First-principles data

## ScIrSi₃ in I4mm, tetragonal
PET-OMat-S (machine-learned potential) results
lowest optical phonon frequency at Γ (imaginary shown as negative): 107.7 cm^-1

## IBrCl₂ in P-1, triclinic
PET-MAD-S 1.6+D3(BJ) (machine-learned potential) results
lowest optical phonon frequency at Γ (imaginary shown as negative): 40.68 cm^-1

## LaYCu₂O₄ in P-3m1, trigonal
GAM results
lowest optical phonon frequency at Γ (imaginary shown as negative): 28.46 cm^-1

## perfluoronaphthalene (C₁₀F₈)
rVV10 results
lowest optical phonon frequency at Γ (imaginary shown as negative): 22.48 cm^-1

## RbMg4As3 in P4/mmm
PET-OMAD-S+D3(BJ) (machine-learned potential) results
lowest optical phonon frequency at Γ (imaginary shown as negative): 59.96 cm^-1

## wurtzite ZnTe in P63mc
PBEsol results
lowest optical phonon frequency at Γ (imaginary shown as negative): 44.21 cm^-1

## Zn₂InSb₂ in I4/mmm, tetragonal
MACE-MPA-0 (machine-learned potential) results
lowest optical phonon frequency at Γ (imaginary shown as negative): 22.05 cm^-1

## BaSrCu2S2F2 in P4mm
r2SCAN results
lowest optical phonon frequency at Γ (imaginary shown as negative): 69.22 cm^-1

## Ag₂PbSSe₂ in Cmc2₁, orthorhombic
PET-OMAD-S (machine-learned potential) results
lowest optical phonon frequency at Γ (imaginary shown as negative): 22.62 cm^-1

## TlIBr₆ in R-3m, rhombohedral
SevenNet-l3i5 (machine-learned potential) results
lowest optical phonon frequency at Γ (imaginary shown as negative): -39.75 cm^-1

## K₃NaAu₂As₂ in Pm, monoclinic
PBEsol results
lowest optical phonon frequency at Γ (imaginary shown as negative): 44.70 cm^-1

## AlRuNi₂C in P4/mmm, tetragonal
MACE-MPA-0 (machine-learned potential) results
lowest optical phonon frequency at Γ (imaginary shown as negative): -51.94 cm^-1

## LiC₂S₂ in C2/m, monoclinic
PBEsol results
lowest optical phonon frequency at Γ (imaginary shown as negative): 41.33 cm^-1
mean clamped-ion dielectric constant: 5.880
n_avg (long-wavelength limit, mean over directions): 2.425

## YSc₂InN₄ in Pmmm, orthorhombic
optB88-vdW results
lowest optical phonon frequency at Γ (imaginary shown as negative): 65.83 cm^-1

## HfMo₂Mn in F-43m, cubic
PET-OMat-S (machine-learned potential) results
lowest optical phonon frequency at Γ (imaginary shown as negative): 182.5 cm^-1

## Pb₂ZrO₆ in P-3m1, trigonal
PBEsol results
lowest optical phonon frequency at Γ (imaginary shown as negative): 78.56 cm^-1

## SnMgSSe, 2D sheet
PET-OMat-S (machine-learned potential) results
lowest optical phonon frequency at Γ (imaginary shown as negative): 29.78 cm^-1

## VRuFeIn in F-43m, cubic
PBEsol results
lowest optical phonon frequency at Γ (imaginary shown as negative): 151.0 cm^-1

## CSe₂ in P4₂/mnm, tetragonal, at 6 GPa
optB88-vdW results
lowest optical phonon frequency at Γ (imaginary shown as negative): 61.40 cm^-1

## TaCu₃Al₂ in P6₃/mmc, hexagonal
SevenNet-0 (machine-learned potential) results
lowest optical phonon frequency at Γ (imaginary shown as negative): 14.11 cm^-1

## HfMnIrSn in F-43m, cubic
PBEsol results
lowest optical phonon frequency at Γ (imaginary shown as negative): 156.5 cm^-1

## Mg3PbH2 in Cmcm
SevenNet-l3i5 (machine-learned potential) results
remark: doubtful: it relaxed to a cell whose proportions differ from the given one's by over 8%
lowest optical phonon frequency at Γ (imaginary shown as negative): 11.43 cm^-1

## KF₂H in R-3m, rhombohedral
PBEsol results
lowest optical phonon frequency at Γ (imaginary shown as negative): 132.1 cm^-1
mean clamped-ion dielectric constant: 1.717
n_avg (long-wavelength limit, mean over directions): 1.310
birefringence (ne − no): 0.046
measured: KF2H (I4/mcm): refractive index 1.342 (single crystal, at 589 nm, along c)

## NbTiW4CN5 in Pm
MACE-MPA-0 (machine-learned potential) results
lowest optical phonon frequency at Γ (imaginary shown as negative): 96.17 cm^-1